Calculated properties

With r²SCAN, we obtain for the (110) surface of MgPtAs [F-43m] (8.6 Å film) an E_surf of 0.92 J/m2.
With N12, we obtain for the (110) surface of Cu2HgSnS4 [Pmn21] (10.1 Å film) (remark: doubtful: it includes the strain energy of another functional's geometry) an E_surf of 0.13 J/m2.